{"formula": "K2HfPoO6", "sg": "Fm-3m", "case": "Nb substituting for Hf, 1 in 4", "xc": "r²SCAN+SOC", "ΔE_sub [eV]": 1.3}
{"formula": "Ag12AuSn3", "sg": "#38", "case": "substitutional Ga impurity at the Sn site (site 1 of 2), 1-in-6 replacement", "xc": "r2SCAN", "ΔE_sub [eV]": 0.0}
{"formula": "AsGe2Pd6", "sg": "#157", "case": "substitutional Al impurity at the Ge site, 1-in-12 replacement", "xc": "PBEsol", "ΔE_sub [eV]": -0.9}
{"formula": "Al2MgSe4", "case": "substitutional In impurity at the Al site in a sheet, 1-in-8 replacement", "xc": "mBEEF", "remark": "doubtful: it includes the strain energy of another functional's geometry", "ΔE_sub [eV]": 1.0}
{"formula": "In2Ga5P3Sb4", "sg": "P1", "case": "Zn substituting for Ga (site 3 of 5), 1 in 15", "xc": "r2SCAN", "ΔE_sub [eV]": 0.4}
{"formula": "CaMg5Sc4", "sg": "#123", "case": "substitutional Lu impurity at the Sc site (next to 8 Mg and 6 Sc), 1-in-16 replacement", "xc": "PBEsol", "ΔE_sub [eV]": 0.0}
{"formula": "ordered Hg0.6Zn0.4Te", "sg": "#22", "case": "substitutional I impurity at the Te site (site 2 of 3), 1-in-15 replacement", "xc": "LDA", "ΔE_sub [eV]": 0.2}
{"formula": "wadsleyite (Mg2O4Si)", "case": "substitutional Bi impurity at the Si site, 1-in-4 replacement", "xc": "MACE-MPA-0 (machine-learned potential)", "ΔE_sub [eV]": 6.0}
{"formula": "CoSiTi", "sg": "#157", "case": "substitutional Re impurity at the Si site (next to 6 Co and 3 Ti), 1-in-9 replacement", "xc": "PET-OMAD-S (machine-learned potential)", "ΔE_sub [eV]": 2.7}
{"formula": "Nb2CN", "sg": "P63/mmc", "case": "P substituting for C, 1 in 8", "xc": "r²SCAN+SOC", "ΔE_sub [eV]": 0.3}
{"formula": "Nb3Ni5Sb5", "sg": "#1", "case": "substitutional Mo impurity at the Nb site (site 1 of 2), 1-in-6 replacement", "xc": "r²SCAN+rVV10", "ΔE_sub [eV]": 1.6}
{"formula": "Ge3Hf5", "sg": "#193", "case": "substitutional Co impurity at the Ge site, 1-in-12 replacement", "xc": "SevenNet-l3i5 (machine-learned potential)", "ΔE_sub [eV]": 1.2}